B₃AsP₂ (010) (space group #44)
functional: r2SCAN+rVV10
ionization energy: 5.66 eV

Cs₁₃Fe₁₇O₃₂ (space group #82)
functional: r2SCAN+U
formation energy: -1.70 eV/atom

Ca2ZrO4 (space group Cmmm), no spin
functional: r²SCAN
density: 3.66 g/cm³
cohesive energy: 6.44 eV/atom

AgSbS2 (space group Pnma)
functional: r²SCAN
bulk modulus: 34 GPa

WNF (space group #189)
functional: r²SCAN
density: 9.01 g/cm³
energy above competing phases: 271 meV/atom
cohesive energy: 5.72 eV/atom
states at Fermi level: 0.32 per eV per atom

cubic perovskite BaMoO₃
functional: r²SCAN
net magnetic moment: 0.00 μB/atom

Cs₂AgInCl₆ double perovskite (311)
functional: r²SCAN
surface energy: 0.27 J/m2

CdCoFe₂V₂O₁₀ (space group #31)
functional: r²SCAN
bulk modulus: 90 GPa